DFT results

Au2ScZn2Zr (P-3m1)
functional: r²SCAN
colour CIELAB (L*): 78
colour CIELAB (a*): 1
colour CIELAB (b*): 0.00
colour CIELAB (C*): 1

NaMnBi (P4/nmm)
functional: r2SCAN+rVV10
quadrupole coupling size (Mn): 5.43 MHz
highest NQR line (Mn): 1.63 MHz
field gradient Vzz (Bi): -2.36 ×10²¹ V/m²
field gradient's asymmetry (Bi): 0.00
quadrupole coupling size (Bi): 24.1 MHz
highest NQR line (Bi): 4.02 MHz

Y6BSe5 (C2/m)
functional: r²SCAN
states at the Fermi level: 0.38 per eV per atom

AuNi2Zr2 (P4/mbm)
functional: r²SCAN
energy of formation: -0.57 eV/atom

AgBa3Zn2 (P4/mmm)
functional: r²SCAN
plasma frequency: 3.97 eV
rms Fermi velocity: 4.30 ×10⁵ m/s
resistivity times mean free path: 15.3 ×10⁻¹⁶ Ω m²
lowest plasma frequency: 3.69 eV
highest plasma frequency: 4.11 eV
resistivity times mean free path along best axis: 13.6 ×10⁻¹⁶ Ω m²

ordered ZrGe0.25Si0.75 (Pm)
functional: r²SCAN
remark: metallic, and in good metals electrons carry most of the heat
bulk over shear modulus: 1.55
longitudinal sound speed: 6.68 km/s
transverse sound speed: 3.93 km/s
mean sound speed: 4.36 km/s
Debye temperature: 495 K
minimum lattice thermal conductivity: 1.2 W/(m K)

Cl8H2RbSb (P-1)
functional: r2SCAN+rVV10
electron mass within layers: 6.5 m_e
electron density of states mass: 5.0 m_e
effective density of conduction states at 300 K: 2.8e+20 per cm³
distance to the next conduction band: 3.56 eV
hole mass: 3.5 m_e
hole mass within layers: 5.6 m_e

ScRuSn (I4/mmm)
functional: r²SCAN
volume: 20.4 Å³/atom